Ge3N4 (P63/m), β-Si3N4-type structure, in tension along [0001], other stresses relaxed
functional: r2SCAN meta-GGA
shortest Ge-N distance (among the unstrained crystal's neighbours, at the highest stress): 1.82 Å
longest Ge-N distance (among the unstrained crystal's neighbours, at the highest stress): 2.03 Å